Simulation summary

Within r2SCAN, a Sn atom occupying an Y lattice site (SnY) in cubic Y2O3 (charge -1, on the Y site with 6 O at 2.28 Å) (remark: such values missed their lab check, which had only other elements) is found to have an initial-state Y 3d core-level binding-energy shift relative to the perfect crystal, averaged over 3 atoms 3.5 Å from the defect center of -0.28 eV, an initial-state Y 3d core-level binding-energy shift relative to the perfect crystal, averaged over 3 atoms 3.6 Å from the defect center of -0.42 eV and an initial-state Y 3d core-level binding-energy shift relative to the perfect crystal, averaged over 3 atoms 3.9 Å from the defect center of -0.31 eV.